Calculated properties

r2SCAN+rVV10 predicts that a surface Mo atom (bonded to 2 O and 10 Mo; 1.1 Å below the surface's top heavy atom; one of 8 alike) of Mo(110) slab with a p(2×1) array of O adatoms in threefold-coordinated hollows (½ monolayer) has a smallest bond length d(Mo–O) of 2.04 Å, a longest Mo–O bond length of 2.05 Å, a lower end of the Mo–Mo bond-length range of 2.60 Å and a Mo-Mo bond length (max) of 3.17 Å.